r²SCAN+U predicts that MnTaO3F (space group P-1) has an electrons per atom (filled shells, Mn 3d) of 5.1, a band centre from the valence band top (filled shells, Mn 3d) of -2.38 eV, an electrons per atom (filled shells, Ta 5d) of 2.4, a band centre from the valence band top (filled shells, Ta 5d) of -4.83 eV, an electrons per atom (filled shells, O 2p) of 5.0 and a band centre from the valence band top (filled shells, O 2p) of -3.59 eV. r²SCAN+rVV10 predicts that CsBiHgCl$_6$ (space group P312) has an electrons per atom (filled shells, Cs 5p) of 6.0, a band centre from the valence band top (filled shells, Cs 5p) of -6.09 eV, an electrons per atom (filled shells, Bi 6s) of 2.0, a band centre from the valence band top (filled shells, Bi 6s) of -8.59 eV, an electrons per atom (filled shells, Bi 6p) of 1.8 and an electrons per atom (filled shells, Hg 5d) of 10. r2SCAN gives Na3Ba(O2)4 (space group I4/mmm) an electrons per atom (filled shells, Ba 5p) of 5.9, a band centre from the Fermi level (filled shells, Ba 5p) of -11.92 eV, an electrons per atom (filled shells, O 2p) of 4.4 and a band centre from the Fermi level (filled shells, O 2p) of -4.28 eV. r2SCAN predicts that Fr$_5$OsO$_6$ (space group C2/m) has an electrons per atom (filled shells, Os 5d) of 4.9, a band centre from the valence band top (filled shells, Os 5d) of -5.95 eV, an electrons per atom (filled shells, O 2p) of 5.0 and a band centre from the valence band top (filled shells, O 2p) of -3.29 eV.